Computed values

Calculations on Rb3Ac2BiSe6 [C2/m] with HSE06 yield a calculated band gap of 3.50 eV.

Calculations on C8H10N4O4S [P-1] with HSE06 yield a calculated band gap of 2.43 eV.

With HSE06, we obtain for tetragonal RhPt2Ag intermetallic [P4/mmm, No. 123] a calculated band gap of 0.00 eV.

Calculations on tetragonal zirconium(IV) selenide [I4/m, No. 87] with HSE06 yield a calculated band gap of 1.27 eV. As measured, ZrSe2 (1T, P-3m1) has a band gap of 1.1 eV.

With HSE06, we obtain for rhombohedral sodium calcium ruthenium oxide (NaCa3RuO6) [R-3c, No. 167] a calculated band gap of 2.83 eV.

With HSE06, we obtain for orthorhombic YRu2CP [Cmcm, No. 63] a calculated band gap of 0.00 eV.

Calculations on monoclinic lithium nickel oxide (Li3Ni4O8) [C2/m, No. 12] with HSE06 yield a calculated band gap of 1.80 eV.

With HSE06, we obtain for CsTlTe2 [I4/mcm] a calculated band gap of 0.93 eV.

With r²SCAN, we obtain for Mg6Ir11B6 [Pmmm] a calculated band gap of 0.00 eV.

Calculations on NbVO4 [C2/m] with HSE06 yield a calculated band gap of 2.88 eV.

Calculations on tetragonal francium gadolinium telluride (FrGdTe4) [P4/nbm, No. 125] with HSE06 yield a calculated band gap of 0.78 eV.

Calculations on orthorhombic CsNa2Y2(BO3)(PO4)2 [Cmcm, No. 63] with HSE06 yield a calculated band gap of 6.75 eV.